HSE03 predicts that the (100) surface of In4AlP4As (space group I-4m2) (8.3 Å film) (remark: doubtful: it includes the strain energy of another functional's geometry) has a surface energy per unit area of 0.67 J/m².

DFT-LDA predicts that the (100) surface of Mg2Au2Ag3 (space group C2/m) (4.4 Å film) (remark: doubtful: it includes the strain energy of another functional's geometry) has a surface energy per unit area of 1.53 J/m².